First-principles data

normal spinel SnMg2O4 | GLLB-SC | calculated smallest direct gap 4.262 eV